formula; space group; case; functional; remark; result
In₄N₃P; P3m1; neutral vacancy on the In sublattice (V_In) (site 4 of 4), 32-atom supercell, referenced to the pure elements; PET-OMat-S (machine-learned potential); -; energy of formation 4.20 eV
Y₂Sc₂GeBiTe₂; P2/m; -; PBEsol; -; cell volume per atom 26.2 Å3/atom
Ca₂CdAs₂; Cmc2₁; -; r2SCAN; -; formation energy per atom -1.12 eV/atom
Ti₂Co₃Cu₃; Fmmm; -; MACE-MPA-0 (machine-learned potential); -; formation energy per atom -0.16 eV/atom
TaMn; Pm-3m; (110) surface, 6.4 Å film; r2SCAN+SOC; -; electron work function 4.70 eV
RbLuO₂; P6₃/mmc; neutral vacancy on the Lu sublattice (V_Lu), 32-atom supercell, referenced to the pure elements; LDA; doubtful: it includes the strain energy of another functional's geometry; energy of formation 13.07 eV
SrPdAuAs₂(100) surface; P4/nmm; 6.7 Å thin film; PBEsol; -; surface formation energy 0.86 J m⁻²
Cd₄ZnSeTe₄(100) surface; I-4m2; 6.7 Å thin film; PET-MAD-S 1.6+D3(BJ) (machine-learned potential); -; surface formation energy 0.45 J m⁻²
Ti₃SiO₈; Pm; -; WC; -; "calculated widest gap in the density of states around EF 2.527 eV; calculated electronic gap between occupied and empty levels 2.527 eV"
BaMnP₂Se₈(10-10) surface; P-3; 10.5 Å thin film; r2SCAN+rVV10; -; largest local spin magnetic moment μ_spin 3.487 μB
hexagonal TiB₂; -; -; PBEsol; -; near-Fermi-level density of states (DOS, window half-width ≈ 0.2 eV) 0.135 states/eV per atom
TiBi₂(101) surface; I4/mcm; 4.5 Å thin film; optB86b-vdW; doubtful: it includes the strain energy of another functional's geometry; surface formation energy 0.84 J m⁻²
TeSe₂; R-3m; freestanding sheet, number of layers: 3; LDA; -; E_vac − E_VBM 5.55 eV
MgHgSe₂; Cm; -; r2SCAN; -; "G_VRH 15.59 GPa; Young's modulus (Voigt–Reuss–Hill average) 42.34 GPa; Poisson's ratio (Voigt–Reuss–Hill average) 0.358; polycrystalline P-wave velocity 3.511 km/s; shear sound speed (polycrystalline) 1.652 km/s; θD from elastic constants 182.7 K"
Ti₂Al(10-10) surface; P6₃/mmc; 3.9 Å thin film; r2SCAN; -; near-Fermi-level density of states (DOS, window half-width ≈ 0.2 eV) 2.091 states/eV per atom
NiPd2Sn4; P1; -; optB88-vdW; doubtful: it includes the strain energy of another functional's geometry; ΔE_mix vs. C2/m Ni₃Sn₄ and C2/m Pd₃Sn₄ 10.54 meV/atom